DFT results

crystal, system, functional, remark, ⁷¹Ga C_Q [MHz]
amorphous Ga2O3 (a-Ga2O3), "Ga atom (bonded to 4 O; 2.90 Å from the defect) at interstitial H (charge -1; as H on metal; nearest metals Ga at 1.6 Å, Ga at 2.8 Å, Ga at 2.9 Å, Ga at 3.0 Å and Ga at 3.2 Å)", LAK on r2SCAN geometries, such values missed their lab check; a learned potential made the glass; usually not the lowest form at this charge, 33.8
amorphous indium gallium zinc oxide with an atomic ratio of In:Ga:Zn = 2:3:1, "Ga atom (bonded to 4 O at 1.84 to 1.90 Å), defect-free, quenched sample 7", LAK on r2SCAN geometries, such values missed their lab check; a learned potential made the glass, -16.9
amorphous gallium-zinc oxide (5:1 Ga:Zn), "Ga atom (bonded to 4 O; 3.46 Å from the defect) at an O vacancy holding one H (charge +1; as H on metal; the missing O was bonded to 3 Ga; nearest metals Ga at 1.8 Å, Ga at 2.1 Å, Ga at 2.9 Å, Ga at 3.1 Å and Ga at 3.7 Å)", LAK on r2SCAN geometries, such values missed their lab check; a learned potential made the glass; includes a lasting rearrangement of the glass, 16.7
amorphous indium-gallium oxide (1:2 In:Ga), "Ga atom (bonded to 5 O; 3.96 Å from the defect) at interstitial H (charge -1; as a hydroxyl; nearest metals Ga at 2.5 Å, In at 2.7 Å, Ga at 2.8 Å, Ga at 3.0 Å and In at 3.1 Å)", LAK on r2SCAN geometries, "such values missed their lab check; a learned potential made the glass; metals trap two of the electrons, and in HSE06 such forms are almost never as stable as charge +1", -33.0